Simulation summary

Compound	Symmetry	System	Functional	Result
O3-NaCoO2	R-3m	(11-20) surface, 10.1 Å film	HSE06	E_vac − E_VBM 4.9 eV
TaNb2N3 (010) surface	Amm2	film 8.9 angstroms in thickness	rev-vdW-DF2	E_vac − EF 4.5 eV